Simulation summary

Li4Ga3Si3O12Cl (P-43n)
functional: r²SCAN+SOC
spin-orbit-induced spin splitting in the valence band: 0.00 meV
spin splitting Δ_CB: 0.00 meV

Y3AsSe2 (P-3m1)
functional: r2SCAN meta-GGA
imaginary part of the interband dielectric function at 3 eV: 3.6
imaginary part of the interband dielectric function at 5 eV: 7.3

gadolinium hafnate (C2/m)
functional: r2SCAN meta-GGA
46 component of the elastic stiffness tensor in Voigt notation: 18.8 GPa

Al2Fe (Fd-3m)
functional: r2SCAN meta-GGA
λ at the reflectance dip: 470 nm
reflectance at the dip minimum: 44 %